First-principles data

orthorhombic TiAg2SrS4 (I222) by r2SCAN -> elastic constant (C44) 13.3 GPa, elastic constant (C55) 10.1 GPa, elastic constant (C66) 15.8 GPa
hexagonal Mn3CoO8 (P6_3mc) by r2SCAN+U -> mean Bader charge (Co) 1.70 e, mean Bader charge (Mn) 2.00 e, mean Bader charge (O) -0.96 e